DFT results

r²SCAN+rVV10 run on Ba4GeBr3 (space group P2/c) finished: volume = 37.5 Å³ per atom
r2SCAN run on rubidium sodium zinc fluoride (Rb3Na2ZnF9) (space group P-3m1) finished: volume = 15.4 Å³ per atom